Q: What does HSE06 give for Zn4S3Te [R3m] (uniaxial strain ε = -3% along [0001])?
A: The calculated Eg (direct) is 1.353 eV, the strain energy is 6.759 meV per atom and the applied uniaxial stress (σ > 0 for tension) is -3.231 GPa.

Task: estimate the PET-MAD-S 1.6 (machine-learned potential) result for Mg2Se3S [Pm].
Answer: V/N 24 Å3/atom

Task: estimate the HSE06 result for PbSiS4 [I-4].
Answer: calculated band gap 1.9 eV

Q: What does HISS give for SnPbGeSi [I2_12_12_1] (remark: doubtful: it includes the strain energy of another functional's geometry)?
A: The energy relative to the composition-weighted average of Sn2GeSi and Pb2GeSi in their I212121 forms is -0.527 meV per atom.

Q: What does SevenNet-0 (machine-learned potential) give for MoHfFeAl [P4mm]?
A: The formation enthalpy is -0.3 eV/atom.

Q: What does r²SCAN+D3(BJ) give for MgV2Cl6 [C2/m] (remark: not the ground state)?
A: The maximum spin magnetic moment on a single atom is 2.621 μB.

Q: What does optPBE-vdW give for TaVGa2 [Pm]?
A: The calculated band gap is 0.0 eV.

Task: estimate the r2SCAN result for Cd5Sn3Se8 [R-3m] (+1.5% (0001) biaxial strain).
Answer: D(E) averaged from about 0.4 eV below to about 0.4 eV above EF 0.137 states/eV per atom, strain energy 3.186 meV per atom and direction-averaged in-plane stress σip (positive for tension) 1.373 GPa

Task: estimate the r2SCAN result for Rb5AgC2O6F2 [Pm] (remark: doubtful).
Answer: directional harmonic mean hole mass ⟨1/mh*⟩⁻¹ 7.553 m0

Q: What does PET-MAD-S 1.6 (machine-learned potential) give for A15 V3Si [Pm-3n] (-3% uniaxial strain along [110], other dimensions held)?
A: The strain energy is 11.06 meV per atom and the applied uniaxial stress (σ > 0 for tension) is -9.369 GPa.

Task: estimate the r²SCAN+D3(BJ) result for AgGaCl3Br [P1] (uniaxial strain ε = +2% along [100]).
Answer: calculated band gap 3.6 eV

Q: What does r²SCAN+SOC give for A15 Ta3Au (-1% (001) biaxial strain)?
A: The D(E) averaged from about 0.2 eV below to about 0.2 eV above EF is 1.284 states/eV per atom, the strain energy is 5.322 meV per atom and the direction-averaged in-plane stress σip (positive for tension) is -4.934 GPa.

Q: What does rVV10 give for Mo2TiTe6 [C2/m] (remark: doubtful)?
A: The D(E) averaged from about 0.2 eV below to about 0.2 eV above EF is 0.429 states/eV per atom.

Task: estimate the r2SCAN result for HfFe5S6 [P-31m] (remark: not the ground state).
Answer: V/N 14 Å3/atom

Task: estimate the WC result for MgCdSSe [Pmm2].
Answer: calculated Eg (direct) 1.471 eV

Q: What does PET-OMat-S (machine-learned potential) give for Mg3PtAl3Si2 [P-62m]?
A: The formation enthalpy is -0.4 eV/atom.

Task: estimate the HISS result for Ta2Si [P-3m1] (biaxially strained by -3% in the (10-10) plane, cell otherwise fixed).
Answer: lowest q = 0 optical phonon frequency ν_opt (minus sign if imaginary) 133.4 cm^-1

Task: estimate the r2SCAN result for SiSn [Pmma] (+2.4% (001) biaxial strain).
Answer: longest Si bond length in the first coordination shell 2.624 Å and strain perpendicular to the (001) plane -1.955 %

Task: estimate the LDA result for SrCu2 [P6/mmm].
Answer: stiffness matrix element C13 38.77 GPa, stiffness matrix element C33 73.93 GPa, stiffness matrix element C44 31.23 GPa, ν_VRH 0.298, longitudinal wave velocity of the polycrystalline aggregate 4.138 km s⁻¹ and polycrystalline shear wave velocity 2.221 km s⁻¹

Q: What does PET-OMAD-S (machine-learned potential) give for RbSbO2 [C2/c]?
A: The V/N is 21 Å3/atom.

Task: estimate the r²SCAN+SOC result for Ca6PtAg [Amm2] (+1.5% uniaxial strain along [010]).
Answer: V/N 32 Å3/atom

Task: estimate the GLLB-SC result for SiCl4 [I-42m].
Answer: calculated band gap 9.5 eV

Task: estimate the r2SCAN result for Al2NP [Pmc2_1] (under 4 GPa pressure) (remark: without LO-TO splitting).
Answer: ω_max(Γ) 701 cm^-1

Q: What does PBEsol give for CaO2 [Pa-3]?
A: The lowest q = 0 optical phonon frequency ν_opt (minus sign if imaginary) is 118.0 cm^-1.